First-principles data

Al6Si5 (space group R-3c, rhombohedral) / revPBE0 / computed energy band gap 1.7 eV
Ba2CaNbO6 (space group C2/m, monoclinic) / HSE12s / computed energy band gap 0.0 eV